- Cl-terminated Si0.5Ge0.5(100)-(2×1) (one Cl per dimer atom), surface Cl atom (bonded to Al of the adsorbate; 2.4 Å above the adsorbate-free surface's top heavy atom) beside reacted AlMe2(OiPr) (split into C4H10AlClO (with Cl from the slab, with no bond to the surface) and CH3 (on Ge)), coverage = 0.82/nm2: r²SCAN+rVV10 (remark: one random arrangement of the alloy; other products may be lower) Cl–Al(ads) bond length 2.11 Å
- SiO2(101) (α-cristobalite, 4.9 OCH3 nm⁻²), Cl atom (in AlCl2; bonded to Al; one of 2 alike) of reacted AlCl3 (split into AlCl2 (on O) and CH3Cl (with CH3 from the slab, with no bond to the surface)), coverage = 0.61/nm2: r²SCAN+rVV10 (remark: other products may be lower) r(Cl-Al) 2.11 Å, height h above the top non-H atom of the adsorbate-free slab 0.7 Å